{"compound": "a free-standing (111) film of 6 cation layers cut from polar orthorhombic (Pca21) ZrO2", "system": "polar axis c, 1×2 cell, with 2 × (OH⁻ added on the positive face and H⁺ added on the negative face) per 92 Å² cell", "method": "r²SCAN+rVV10", "remark": "not checked against measurements", "mean bond length of O bound to 2 cations (at the polarization's positive face) [Å]": 2.03, "mean Bader charge of O bound to 2 cations (at the polarization's positive face) [e]": -1.29, "mean bond length of O bound to 3 cations (at the polarization's positive face) [Å]": 2.19, "mean Bader charge of O bound to 3 cations (at the polarization's positive face) [e]": -1.33, "mean bond length of O bound to 4 cations (at the polarization's positive face) [Å]": 2.19, "mean Bader charge of O bound to 4 cations (at the polarization's positive face) [e]": -1.35}
{"compound": "substrate-free HfO₂ film with a thickness of 6 cation layers, cut parallel to the (100) plane of the polar Pca21 crystal", "system": "ε_biaxial = +1.5%, bare slab, polar axis ∥ [001]", "method": "r²SCAN+rVV10", "remark": "not checked against measurements; it may have no barrier to the lower form; only metastable", "mean bond length of O bound to 2 cations (at the surface) [Å]": 2.02, "mean Bader charge of O bound to 2 cations (at the surface) [e]": -1.27, "mean bond length of O bound to 3 cations (at the surface) [Å]": 2.09, "mean Bader charge of O bound to 3 cations (at the surface) [e]": -1.31, "mean bond length of O bound to 4 cations (at the surface) [Å]": 2.24, "mean Bader charge of O bound to 4 cations (at the surface) [e]": -1.34}